Computed values

* Sr(ClO2)2 (strontium chlorite) [No. 68]: r²SCAN, of the electrons alone birefringence 0.086, index of refraction (n) 1.708
* Ni3FeO4 [No. 12]: r²SCAN+U formation energy from the elements -1.27 eV atom⁻¹
* KBaSCl [R3m]: vdW-DF-cx mass density 3.13 g/cm³, formation energy with respect to competing phases 77 meV atom⁻¹
* LiNiF3 [No. 44]: derived from harmonic phonons (r²SCAN+U, with PBE+U's Born charges) volumetric specific heat at 298 K from r2SCAN+U harmonic phonons 3.28 MJ/(m³·K)
* K2Dy3O(BO3)3 [No. 8]: DFT (r2SCAN) (remark: 4f moments left out) net spin moment 0.00 μB per atom
* ThBr2Cl2 [No. 12]: r²SCAN+D4 formation energy from the elements -2.25 eV atom⁻¹
* Ba2HgWO6 [No. 148]: DFT (r2SCAN) ε_∞ (r2SCAN) 5.09
* Cs2NaYCl6 [Fm-3m]: DFT (r2SCAN) mass density 3.16 g/cm³, formation energy with respect to competing phases -27 meV atom⁻¹, crystal binding energy relative to isolated atoms 3.91 eV atom⁻¹